Simulation summary

When a C atom (in C8H25N4Sn; bonded to 3 H and N; one of 8 alike) of reacted Sn(NMe2)4 (turned into C8H25N4Sn (with H from the slab, on Ga and O)) on OH-terminated amorphous InGaZnO4 (6.9 OH nm⁻²) (coverage 0.86 × 10¹⁴ cm⁻²) is calculated with r2SCAN on r2SCAN+rVV10 geometries (remark: one small patch, and a learned potential made the glass; the surface is metastable, as it has a lower form; other products may be lower), the Bader charge on C in the ground state is 0.26 e, the Bader charge of C with the core hole (hole charge included) is -0.81 e, the number of electrons gained by the adsorbate on core-hole formation from Bader analysis, which overestimates the charge transfer is 0.14 and the full span of initial-state C 1s XPS shifts within the set of like atoms (highest − lowest) is 0.24 eV.

We ran r2SCAN+rVV10 on a lone Ir adatom on an Pt-doped Ir(111) surface (1/4 of top-layer sites substituted) (remark: this method missed its lab check on metal adatoms; the added element's arrangement is assumed) and found that its energy change on adsorbing an isolated atom on the surface (negative if bound) is -5.565 eV.